Simulation summary

According to DFT-PBEsol, the N(S) defect in Rb2Cu2STe (Amm2) (1 in 6) has a cell spin magnetic moment of 1 Bohr magnetons and a largest atomic spin magnetic moment of 0.407 Bohr magnetons. At the rVV10 level, the Au(Ta) defect in TaS2 (R-3m) (1 in 8) shows a unit-cell edge length a of 3.451 Å, a unit cell dimension c of 35.85 Å, an average nearest-neighbor distance at the 6-coordinate dopant site of 2.636 Å and a per-atom volume change ΔV/V0 of 2.037 %. According to HSEsol, the (100) surface plane of CaO2 (Pna2_1) (14.0 Å film) has a valence band maximum below the vacuum level of 5.07 eV. According to DFT-PBEsol, the Ni(Mn) defect in Y2MnPt3Si4 (P-4m2) (1 in 4) (remark: doubtful: the cells may be in different spin or electronic states, so their differences needn't come from the stated change) has a substitution energy of -0.89 eV. At the rVV10 level, a sheet of Re2SeTe3 (P-1) (2 layers) shows a valence band maximum below the vacuum level of 4.84 eV. At the PET-MAD-S 1.6 (machine-learned potential) level, the Zn(In) defect (next to 4 As) in In3Ga2As2Sb3 (F222) (1 in 9) shows a substitution energy of 0.38 eV. According to rVV10, SbSeCl (P2_1/m) has an average volume per atom of 28.9 Å^3/atom. At the r2SCAN+D4 level, the (010) surface plane of Ca5MgS6 (C2/m) (11.8 Å film) shows an electron affinity (EA) of 1.74 eV. At the DFT-PBEsol level, EuNiGe3 (I4mm) shows an average volume per atom of 17.9 Å^3/atom. At the DFT (r2SCAN) level, the v(Ni)^× defect in PtNi4 (I4/m) (30-atom cell) shows an average nearest-neighbor outward relaxation at the defect site of -0.022 Å and a max. displacement of host atoms of 0.050 Å. According to optB88-vdW, hexagonal LiCdBO3 has a calculated largest Eg near the Fermi energy of 2.298 eV and a calculated HOMO-LUMO gap of 2.298 eV. According to DFT-PBEsol, HfZrAsP (R3m) has an average volume per atom of 18.6 Å^3/atom. According to DFT (r2SCAN), the (10-10) surface plane of Sr5Mg (P-62m) (18.2 Å film) has an average nearest-neighbor distance of 3.888 Å, a film thickness (nucleus to nucleus) of 17.04 Å and a min. internuclear distance of 3.720 Å. According to hybrid DFT (HSE06), Y substituting for Zr in Zr2TiAl (Fm-3m) (1 in 16) has a mean density of states in a window of roughly ±0.4 eV centred on EF of 0.485 states/eV per atom, a near-EF spin polarization of -35.25 %, a cell spin magnetic moment of 22.52 Bohr magnetons and a largest atomic spin magnetic moment of 1.872 Bohr magnetons. At the SevenNet-0 (machine-learned potential) level, FeCo5Al6 (Cmmm) shows an E_form of -0.61 eV per atom. At the DFT (LDA) level, RbLiTe (P4/nmm) shows an average volume per atom of 29.7 Å^3/atom.